First-principles data

Task: estimate the GGA-PBEsol result for Yb₄SiSe₃ in Pmmm.
Answer: energy relative to the I4/mmm order -4.553 meV/atom

Q: What does PET-OMat-S (machine-learned potential) give for CaFeOTe in P2₁/m (-2% equibiaxial strain in (001))?
A: The volume is 21 Å³ per atom.

Q: What does GGA-PBEsol give for Co₅Fe₃ in Cmmm (remark: doubtful)?
A: The volume is 11 Å³ per atom.

Task: estimate the r²SCAN result for KSrSb in P6₃/mmc.
Answer: elastic constant C13 13.61 GPa, elastic constant C33 41.55 GPa, elastic constant C44 21.84 GPa, Poisson's ratio (Hill average) 0.231, longitudinal speed of sound in a polycrystal 3.612 km/s and transverse speed of sound in a polycrystal 2.137 km/s

Q: What does SG4 give for Ti₆MoCu in Cmmm?
A: The density of states within about 0.4 eV of the Fermi level is 1.350 states/eV per atom.

Q: What does HSE06 give for MnFe₈Pt₂Pd in Amm2 (shear strain of +2.25% between the [001] and [010] directions) (remark: not the ground state; doubtful: the cells may differ in a second way, such as a distortion that only some of them made, so their differences needn't come from the stated change)?
A: The density of states within about 0.4 eV of the Fermi level is 0.360 states/eV per atom.

Q: What does GGA-PBEsol give for NaBiS₂ in R3̄m (at the lattice parameters of AgBiS₂)?
A: The electron effective mass is 0.24 electron masses.

Q: What does SevenNet-l3i5 (machine-learned potential) give for ordered Zr₀.₅Ti₀.₅PtSi in P4̄m2?
A: The lowest optical phonon at the zone centre (negative if imaginary) is 68.32 cm⁻¹.

Task: estimate the HISS result for Ga₂NSb in P3m1.
Answer: volume 19 Å³ per atom

Q: What does PET-OMAD-S (machine-learned potential) give for N-Nb₂O₅ in C2/m (+1.5% equibiaxial strain in (100))?
A: The energy relative to the unstrained cell is 4.716 meV/atom and the mean in-plane stress, positive in tension is 3.559 GPa.

Q: What does rev-vdW-DF2 give for MoPt2Se5Te in Cm (+0.75% uniaxial strain along [010])?
A: The volume is 23 Å³ per atom.

Task: estimate the EAM (force field) result for Ag₅Cu₃ in Amm2 (uniaxially strained by +0.8% along [010]).
Answer: energy relative to the unstrained cell 0.149 meV/atom and uniaxial stress, positive in tension 0.369 GPa